Formula & Case & Theory & Remark & Result \\
\hline
dimerized Si(100)-(2×1) with one terminal Si-F bond per dimer atom & etch step (*Si)2SiF2 + HCl(g) → (*Si)SiClF2 + *SiH (HCl breaking the Si-Si back bond; once the site has reacted with 1 F2), lateral cell size: 1.18 nm² & rev-vdW-DF2//r²SCAN+rVV10 & not checked against measurements & E$_{ads}$ of the reactant (negative if bound) -0.18 eV; energy change on forming the product from the separated reactants -0.68 eV \\
Si0.5Ge0.5(100)-(2×1), with one H on each dimer atom & etch step (*Si)2GeF2 + HF(g) → (*Si)GeF3 + *SiH (HF breaking the Ge-Si back bond; once the site has reacted with 1 HF), at a site where one Ge atom starts bonded to F at 1.74, F at 1.76, Si at 2.39, Si at 2.39 Å, 1.22 nm² cell & ωB97M-V//r²SCAN+rVV10 & not checked against measurements; one random arrangement of the alloy & reactant adsorption energy before reaction (negative means binding) -0.43 eV; energy of the product relative to the separated reactants -0.34 eV \\
hydroxylated α-cristobalite SiO$_{2}$(101) (4.9 OH/nm², single silanols) & etch step (*O)3Si(SH) + HCl(g) → (*O)2SiCl(SH) + *OH (HCl breaking the Si-O back bond), lateral cell size: 1.63 nm² & HSE06-D3(BJ)//r²SCAN+rVV10 with a CCSD(T) cluster correction & not checked against measurements & E$_{ads}$ of the reactant (negative if bound) -0.43 eV; energy change on forming the product from the separated reactants 1.05 eV \\
Ge(001)-(2×1)-H surface & reaction SiH2Cl2(g) + H* → SiH2Cl* + HCl(g) (exchange with a surface group; the two bonds swap partners) at a surface Ge atom, 2.56 nm² simulation cell & ωB97M-V//r²SCAN+rVV10 with a CCSD(T) cluster correction & not checked against measurements & reactant adsorption energy (negative if bound) -0.36 eV; reaction energy from separated reactants to separated products 0.45 eV; energy change from separated reactants to products still adsorbed on the surface 0.22 eV; ΔE$_{des}$ of the gaseous product 0.24 eV \\
amorphous Si$_{3}$N$_{4}$ with F and NH surface densities of 4.3 and 4.3 nm⁻², respectively & etch step (*N)SiF3 + H(g) → *NH + SiF3(g) (H• breaking the last Si-N back bond, from the N side; once the site has reacted with 2 HF), at a site with one Si that starts bonded to F at 1.57, F at 1.58, F at 1.58 and N at 1.67 Å, whose 1.67 Å bond breaks, 1.16 nm² cell & HSE06-D3(BJ)//r²SCAN+rVV10 & not checked against measurements; one patch of a glass that a learned potential made; one site of one small amorphous model; the surface is metastable, as it has a lower form & E$_{ads}$ of the reactant (negative if bound) -0.05 eV \\
m-HfO$_{2}$($\bar{1}$11), clean surface & ligand transfer O* + BBr3 → O-BBr2* + Br*, which hands Br to a top Hf atom (originally bonded to 6 O), in-plane supercell area: 1.31 nm2 & rev-vdW-DF2//r²SCAN+rVV10 & not checked against measurements & reactant adsorption energy before reaction (negative means binding) -2.78 eV; energy of the product relative to the separated reactants -2.76 eV \\
H:InP(001)-2×2 & reaction Zn(C2H5)2(g) + H* → ZnC2H5* + C2H6(g) (exchange with a surface group; the molecule's C atom bonds to the surface group's H atom, and the rest of the molecule stays on the surface) at a surface P atom, a single H on every dimer, surface cell of 1.39 nm² & RPBE//r²SCAN+rVV10 & not checked against measurements & reactant adsorption energy (negative if bound) 0.31 eV; reaction energy from separated reactants to separated products -1.06 eV; energy change from separated reactants to products still adsorbed on the surface -0.85 eV; ΔE$_{des}$ of the gaseous product -0.21 eV \\